First-principles data

- IrFeZn<sub>6</sub> [Pmm2]: optB86b-vdW (remark: not the ground state) total magnetic moment per atom 0.23 μ_B/atom
- USb<sub>2</sub> (uranium diantimonide) [P4/nmm], under uniaxial strain of +1.5% in the [100] direction: LDA total magnetic moment per atom 0.00 μ_B/atom
- VMnIr<sub>2</sub> [P4/mmm]: PBEsol+SOC (remark: doubtful) total magnetic moment per atom 0.39 μ_B/atom
- IrAu5 [C2/m]: LAK total magnetic moment per atom 0.14 μ_B/atom